1. Mo(321) with adsorbed Mo(C6H6)2: rev-vdW-DF2 (remark: this method missed its lab check on binding energies) Gibbs adsorption energy within the harmonic approximation at 200 °C and 10 Pa -3.69 eV, Gibbs adsorption energy within the harmonic approximation at 300 °C and 10 Pa -3.43 eV, Gibbs adsorption energy within the harmonic approximation at 400 °C and 10 Pa -3.17 eV